Calculated properties

PBEsol run on Ag2GaBSSe3 (P1), (001) biaxial strain, ε = +2% finished: min. optical phonon freq. at Γ (imag. as negative) = 35.68 cm-1